Calculated properties

Q: What does rev-vdW-DF2 give for SiH3SiH2 adsorbed on Si-terminated IrSi(011) (axes b < a < c) precovered with 4.4 PF3 per nm² (slab area 1.57 × 10⁻¹⁴ cm² per cell) (remark: the surface itself rearranges; a bond is so stretched that an adsorbate may be little more than its pieces)?
A: The shortest bond from adsorbate Si to surface Ir is 2.31 Å, the shortest bond from adsorbate Si to surface Si is 2.56 Å, the shortest bond from adsorbate H to surface Si is 1.68 Å and the longest Si-H bond length within the adsorbate is 1.66 Å.

Task: estimate the ωB97X-D3(BJ) result for the transition state of the gas-phase ligand exchange Rh(Me-amd)(CO)2 + Al(CH3)3 → Rh(CH3)(CO)2 + Al(Me-amd)(CH3)2 (singlet path, step 1 of 2; Me-amd: N,N'-dimethylacetamidinate).
Answer: Al-N distance (bond that the reaction forms) 1.99 Å and Al-N Mayer bond order (bond that the reaction forms) 0.46

Q: What does HISS + transition-state theory with r2SCAN prefactors give for interstitial H in amorphous InGaZnO4 (cooling rate of 3 × 10¹² K/s) (N = 168 atoms, sample 1) (remark: a learned potential made the glass; the activation energy is too high, to judge by measurements; corrected for the glass's own relaxation)?
A: The log10 of the diffusivity's Arrhenius prefactor in cm²/s (charge +1, 100 to 400 °C) is -0.5.

Task: estimate the r2SCAN result for an O atom (bonded to 1 In, 2 Ga and 1 Zn; to 1 In and 2 Ga without the defect; 2.42 Å from the defect) at an O vacancy holding two H (charge 0; as two H on metals; the missing O was bonded to 2 In and 1 Ga; nearest metals In at 1.8 Å, Ga at 2.0 Å, In at 2.9 Å, Zn at 3.1 Å and In at 3.3 Å) in amorphous phase of In-Ga-Zn-O with 3:1:1 cation stoichiometry (remark: not checked against measurements; a learned potential made the glass; includes a lasting rearrangement of the glass; with the core hole its sign may differ).
Answer: initial-state O 1s binding-energy shift (relative to its element's mean in the defect-free film) -0.16 eV and initial-state O 1s binding-energy shift (relative to the same atom without the defect) 0.17 eV

Q: What does ωB97M-V/SMD//B3LYP-D4 give for the first intermediate in the aqueous cleavage of the Ti-O bond of Ti(OSiH3)2(OH)-OSiH3 (a cluster model of a silicate of Ti) by H2O2 (keeping its O-O bond) (3 further explicit waters, etchant at 1 mol/L, a path on which the metal first binds the new group; at this point: with the bond whole and a new group other than water on the metal)?
A: The Ti-O Wiberg bond order (bond to the leaving group) is 0.94, the intrinsic atomic orbital charge on the central Ti is 1.48 e and the intrinsic atomic orbital charge on the leaving O is -0.87 e.

Task: estimate the optB86b-vdW on r2SCAN geometries result for Na impurity in tantalum carbide (Ta2C) [P-3m1, trigonal] (chemical-potential range limited by precipitation of the pure elements or by vacancies forming spontaneously, without other compounds as competing phases) (remark: not checked against measurements).
Answer: equilibrium activation energy of diffusion as an interstitial, from its most stable site (Ta-rich) 5.51 eV and equilibrium activation energy of diffusion as an interstitial, from its most stable site (C-rich) 6.51 eV

Q: What does TASK give for oxygen vacancy near the HfO2/GaAs(110) interface (interface 1 (HfO2 on the upper (110) face of GaAs), 0.0 Å into GaAs, bonded to 1 Ga + 1 Hf) (remark: one site in one model; one charge is only metastable; the same calculation in HSE06 missed its lab check)?
A: The transition level above valence band of GaAs (+2/+1) is -0.11 eV, the transition level above valence band of GaAs (+2/0) is -0.17 eV and the transition level above valence band of GaAs (+1/0) is -0.22 eV.

Q: What does r2SCAN with HSE06 band edges give for Re_Al in CuAu-ordered GaAlAs2 [P-4m2, tetragonal] (ordered alloy, at the chemical-potential limit that minimizes the defect formation energy, μ_Re = 0 eV and μ_Al = -1.09 eV referenced to the elements) (remark: the defect may not keep this charge in a larger cell; not checked against measurements)?
A: The formation energy with Fermi level at valence band top (charge +3) is 2.46 eV, the formation energy with Fermi level at valence band top (charge -2) is 6.56 eV and the formation energy with Fermi level at valence band top (charge -3) is 8.89 eV.